First-principles data

According to r2SCAN, the (001) tetragonal Tl<sub>2</sub>CdGeS<sub>4</sub> surface in I-42m (6.5 Å film) has a surface energy per unit area of 0.80 J/m^2.
At the WC level, monoclinic RbKLiAs in P2<sub>1</sub>/m shows a CBM effective mass of 0.15 m0.
At the HISS level, tetragonal Pd<sub>2</sub>Cu in I4/mmm shows a DOS within ~0.2 eV of E<sub>F</sub> of 0.361 states/eV per atom and a mean Fermi velocity ⟨v<sub>F</sub>⟩ of 8.270 10⁵ m/s.
According to HSE06, the (11-20) trigonal Na<sub>2</sub>LiCoH<sub>6</sub> surface in P-3m1 (5.0 Å film) has a valence band maximum below the vacuum level of 5.71 eV.